crystal & system & functional & remark & absolute indium-115 quadrupolar coupling C_Q averaged over all indium atoms [MHz] & mean absolute ¹¹⁵In quadrupolar coupling constant C_Q over the 17 sites coordinated by 5 O atoms [MHz] & mean absolute ¹¹⁵In quadrupolar coupling constant C_Q over the 5 sites coordinated by 6 O atoms [MHz] \\
\hline
low-density amorphous InGaZnO₄ (4.75 g/cm³) & 24 In atoms, defect-free, quenched sample 7 & DFT-r2SCAN & such values missed their lab check, which had only other elements; a learned potential made the glass & 230 & 229 & 184 \\